Calculated properties

| formula | system | theory | remark | d_min(Cl_ads-Zr_surf) [angstrom] | d_min(Ta_ads-F_surf) [angstrom] | largest change in Ta-Cl bond length on adsorption [angstrom] |
|---|---|---|---|---|---|---|
| TaCl5 precursor or reactant on a fluorinated monoclinic ZrO2(-111) surface with 18.0 fluorine atoms per nm² | molecular adsorption, coverage 0.75 nm⁻² | r²SCAN+rVV10 | the surface is metastable, as it has a lower form; a bond of the surface opens | 2.65 | 2.12 | 0.254 |